KFeSe2O6 (P-3m1) | r²SCAN+U | ρ_calc: 3.21 g/cm³
Zr2AsP (P6_3/mmc) | PBEsol | resistivity of a square wire of width 8 nm at room temperature: 49.1 μΩ·cm
LiZnGaGeP2S2 (P-4) | r²SCAN, from the elastic constants | vL (polycrystal): 5.55 km s⁻¹ | S-wave velocity VS of the polycrystalline aggregate: 3.16 km s⁻¹ | Debye temperature θD calculated from elastic constants: 382 K
CuNa4O3 (Immm) | r²SCAN+U with independent particles and r²SCAN+U's gap | independent-particle electronic dielectric constant: 4.04 | α(589 nm): 22.39 per μm
Sc4As3S (Cmmm) | linear response in r²SCAN | electron-phonon coupling parameter λel-ph: 0.19
Pr4BiPdSe3 (Amm2), (122) surface | r²SCAN+rVV10 | surface energy per unit area: 0.90 J/m²
Zn2AuAg (Fm-3m) | r2SCAN | net magnetic moment μ: 0.00 Bohr magnetons per atom
AlRu4Si3 (P4/mmm) | r2SCAN | modulus of rigidity (G): 123 GPa | Young's modulus E: 321 GPa
ReWB(100) slab (Ima2) | r2SCAN | surface energy per unit area: 3.16 J/m²
AlCu (Pm-3m) | r²SCAN+rVV10 | a-axis plasma frequency: 7.28 eV | plasma frequency for light polarized along b: 7.28 eV | c-axis plasma frequency: 7.28 eV | maximum plasma frequency over all directions: 7.28 eV
AlInSb2 (I-42d), temperature: 300, carriers: electrons, doping: 19 | r2SCAN | ratio of POP to total scattering rate for electrons in the pristine crystal at room temperature: 87 % | polar optical phonon scattering rate of electrons in the pure crystal at room temperature: 5.3 per ps | CBM deformation potential E_def: 6.0 eV | AMSET input high-frequency relative permittivity: 12.0
Ag5Br2Cl4 (R-3m) | rev-vdW-DF2 | theoretical Eg: 0.00 eV
Be4GeTe5 (P3m1) | r²SCAN+rVV10 | incompressibility: 56 GPa
NbCuBa2O6 (Fm-3m) | r²SCAN+U | ρ_calc: 6.67 g/cm³ | energy relative to competing phases: 49 meV atom⁻¹
Pt3CaO6 (Immm) | r2SCAN (remark: without scattering by electrons) | r2SCAN-BTE κl ∥ a at room temperature: 36.98 W m⁻¹ K⁻¹ | lattice thermal cond. κ_latt ∥ b (T = 300 K, r2SCAN, Boltzmann eq.): 6.93 W m⁻¹ K⁻¹ | κph ∥ c (300 K, BTE, r2SCAN): 11.51 W m⁻¹ K⁻¹ | isotopically pure average lattice thermal conductivity at room temperature (r2SCAN, BTE): 18.71 W m⁻¹ K⁻¹ | κL along the highest-κ direction at room temperature (r2SCAN, BTE): 36.98 W m⁻¹ K⁻¹
IrBaLi2 (Cmcm) | r2SCAN | Fermi velocity (RMS average): 5.21 10⁵ m/s | a-axis plasma frequency: 2.86 eV | plasma frequency for light polarized along b: 2.21 eV | c-axis plasma frequency: 4.84 eV
GaCrB2O6 (R-3), temperature: 300, grain: 20, mass of: Ga, mass: 27.0 | Boltzmann equation in r²SCAN, with Ga's mass set to 27 | mean phonon Γ/ω at room temperature (r2SCAN BTE, atomic mass of one species altered): 0.64 % | share of κ_lat due to interband phonon tunnelling at room temperature (r2SCAN, Boltzmann equation, mass substitution on one element): 1.00 % | r2SCAN BTE 4ph share of heat-carrying phonon scattering at room temperature with mass substitution on one element: 2.9 % | Λ50 at room temperature (phonon BTE, r2SCAN, mass of one element changed): 49.2 nm
CdCu2GeTe2Se2 (C2) | HSE06+D3 | mean atomic volume: 24.7 Å³ per atom
SnNiGe2O7 (P1), temperature: 300 | Boltzmann equation in PET-OMat, on a structure that the potential relaxed and DFT didn't | proportion of lattice thermal conductivity due to interband phonon tunnelling at room temperature (Boltzmann transport, machine-learned interatomic potential): 7.00 % | MLIP-BTE ratio of four-phonon to total scattering for heat-conducting modes at room temperature: 10.0 % | phonon mean free path at which the normalized cumulative κL reaches 0.5 (BTE with an MLFF, T = 300 K): 28.4 nm | MLIP lattice thermal conductivity in the a direction at room temperature from the phonon BTE: 3.75 W m⁻¹ K⁻¹ | κ_lat along the b axis at room temperature from the phonon Boltzmann equation with a machine-learned potential: 4.62 W m⁻¹ K⁻¹ | lattice thermal conductivity κL in the c direction at room temperature from the phonon BTE with a machine learning interatomic potential: 4.52 W m⁻¹ K⁻¹
LiGeN (R3m), (11-20) surface | r²SCAN+rVV10 | ionisation energy: 4.73 eV
NbTi2FeO8 (Amm2) | r²SCAN+U, with PBEsol+U's ε∞ | maximum phonon frequency ω_max at Γ (with NAC): 828 cm⁻¹ | zero-frequency birefringence: 5.57
Bi2Sb2C3H6Te5Cl2 (P1) | rev-vdW-DF2 | enthalpy of formation: -0.28 eV per atom
L12 MnPd3 (Pm-3m) | r2SCAN | ρ_calc: 10.44 g/cm³ | energy relative to competing phases: -1 meV atom⁻¹ | cohesive energy Ec: 4.24 eV per atom | electronic DOS g(EF): 0.79 per eV per atom
Hf2Sc2C3Cl2 (P-3m1) | r2SCAN | theoretical Eg: 0.00 eV
Mn2HF3 (Cmcm) | r²SCAN+U | mean atomic volume: 12.4 Å³ per atom
Cd4Sb3As (Pc) | r²SCAN+rVV10 | net magnetic moment μ: 0.00 Bohr magnetons per atom
BeSiAs2(010) slab (Pmc2_1) | r2SCAN | surface energy per unit area: 0.53 J/m²
HfTiO4 (I-4m2) | HSE06 | theoretical direct gap Eg^dir: 4.07 eV
Mg5Sn3(CN2)2N6 (R-3m), temperature: 300 | r2SCAN | κph ∥ c (300 K, BTE, r2SCAN): 6.00 W m⁻¹ K⁻¹
In2RhCa(170) slab (Cmcm) | r2SCAN | surface energy per unit area: 0.90 J/m²
CuAg3Si2Te6 (P1) | phonons at Γ and the response to a field (r²SCAN+rVV10) | εs (AMSET input): 14.0 | effective polar optical phonon energy: 20 meV
RePbO4F (P-1) | HSE06 | theoretical Eg: 4.46 eV